First-principles data

[r2SCAN+rVV10] Cd5Zn5S8Se2 in Cm, neutral S vacancy (site 4 of 8), 40-atom cell, from the pure elements (remark: doubtful: it includes the strain energy of another functional's geometry): formation energy E_f = 3.1 eV
[GGA-PBEsol] Ti3Nb3Si4 in Amm2, neutral Si vacancy (site 3 of 3), 30-atom cell, from the pure elements: formation energy E_f = 3.6 eV
[GGA-PBEsol] Sr2In3 in No. 43, neutral Sr monovacancy, In-rich limit, 30-atom supercell: formation energy E_f = 1.4 eV
[HSE] Pb5Sn2Se7 in No. 2, neutral Pb-on-Se antisite defect (next to 4 Pb and 2 Sn), 28-site supercell, all Δμ = 0 relative to the elemental phases (remark: doubtful: it includes the strain energy of another functional's geometry): formation energy E_f = 2.8 eV
[HSE] ordered Ba0.25Sr0.75ZrO3 in No. 6, neutral O monovacancy (site 3 of 8), 40-site supercell, all Δμ = 0 relative to the elemental phases (remark: doubtful: it includes the strain energy of another functional's geometry): formation energy E_f = 6.7 eV
[PET-OMat-S (machine-learned potential)] SrAg3Ga in I4mm, neutral Ga vacancy, 25-atom cell, from the pure elements: formation energy E_f = 0.4 eV
[HSE] HfPt8 in No. 139, neutral Pt monovacancy (next to 1 Hf and 11 Pt), Pt-rich limit, 27-atom supercell (remark: doubtful: it includes the strain energy of another functional's geometry): formation energy E_f = 1.6 eV
[HSE] La4Pt in I4/m, neutral La interstitial, 25-atom cell, Pt-rich (remark: doubtful: it includes the strain energy of another functional's geometry): formation energy E_f = 1.2 eV
[AM05] ordered In0.25Ga0.75P in No. 115, neutral P-on-In antisite defect, 32-site supercell, all Δμ = 0 relative to the elemental phases (remark: doubtful: it includes the strain energy of another functional's geometry): formation energy E_f = 2.1 eV
[vdW-DF2] Sc2In3GaN6 in C2/m, neutral Ga-on-Sc antisite, 36-atom cell, from the pure elements (remark: doubtful: it includes the strain energy of another functional's geometry): formation energy E_f = 4.3 eV
[r²SCAN] Co7Pd in No. 187, neutral interstitial H, Co-rich limit, 24-atom supercell: formation energy E_f = 0.2 eV
[HSE] Ca5Cu2Cd in No. 140, neutral Cd monovacancy, 32-site supercell, all Δμ = 0 relative to the elemental phases (remark: doubtful: it includes the strain energy of another functional's geometry): formation energy E_f = 1.3 eV
[PET-OMat-S (machine-learned potential)] ordered Sn0.5Ge0.5O in No. 129, neutral interstitial Sn, 32-site supercell, all Δμ = 0 relative to the elemental phases (remark: doubtful: it includes the strain energy of another functional's geometry): formation energy E_f = 5.1 eV
[GGA-PBEsol] CsLiCdO2 in No. 12, neutral Cd monovacancy, 30-site supercell, all Δμ = 0 relative to the elemental phases: formation energy E_f = 3.9 eV
[HSE] Ti4TaC4 in I4/m, neutral H interstitial, 36-atom cell, from the pure elements (remark: doubtful: it includes the strain energy of another functional's geometry): formation energy E_f = -0.6 eV
[r²SCAN] InBiSe2 in No. 160, neutral interstitial Bi, 28-site supercell, all Δμ = 0 relative to the elemental phases: formation energy E_f = 1.2 eV
[MACE-MPA-0+D3(BJ) (machine-learned potential)] MgZnBi, neutral Mg-on-Bi antisite defect in a sheet, 24-site supercell, all Δμ = 0 relative to the elemental phases: formation energy E_f = 0.7 eV
[HSE] Li2ZnGeO4 in Pmn21, neutral Ge-on-Zn antisite, 32-atom cell, from the pure elements (remark: doubtful: it includes the strain energy of another functional's geometry): formation energy E_f = 2.7 eV
[HSE] PbPdF4 in No. 140, neutral Pd monovacancy, 24-site supercell, all Δμ = 0 relative to the elemental phases: formation energy E_f = 2.2 eV
[GGA-PBEsol] Ca2ZrPd9 in No. 123, neutral Pd monovacancy (site 3 of 4), 24-site supercell, all Δμ = 0 relative to the elemental phases (remark: doubtful: the cell, or its vacuum, may be too small for this result): formation energy E_f = 1.3 eV
[r2SCAN+rVV10] Y2Ni4CuP3 in P-4m2, neutral P vacancy (4-fold site), 40-atom cell, from the pure elements (remark: doubtful: it includes the strain energy of another functional's geometry): formation energy E_f = 4.0 eV
[r²SCAN] LaNi2Si2 in No. 129, neutral Si-on-Ni antisite defect (4-fold site), 30-site supercell, all Δμ = 0 relative to the elemental phases: formation energy E_f = 0.1 eV
[GGA-PBEsol] Zr7Te in No. 225, neutral Te-on-Zr antisite defect (next to 12 Zr), Zr-rich limit, 32-atom supercell: formation energy E_f = 0.5 eV
[SevenNet-0 (machine-learned potential)] HfSn3O8 in No. 3, neutral interstitial H, 24-site supercell, all Δμ = 0 relative to the elemental phases: formation energy E_f = 0.6 eV